First-principles data

* Ag3 Te1 [Pm-3m]: r2SCAN mean Bader charge (Ag) 0.10 e, mean Bader charge (Te) -0.29 e
* Au1 Cd1 La1 [P-62m]: r2SCAN mean Bader charge (La) 1.51 e, mean Bader charge (Au) -1.36 e, mean Bader charge (Cd) -0.15 e